Simulation summary

Si: silicon with 1 C, 2 O and 1 H added, and 1 Si removed, structure 6a1e96; DFT (r2SCAN); energy difference ΔE with respect to the starting configuration -1.77 eV